DFT results

The (001) surface of Sc2GaSn3 (I41/amd) (15.1 Å film) was studied in optPBE-vdW, where its DOS within ~0.2 eV of EF equals 0.570 states/eV per atom.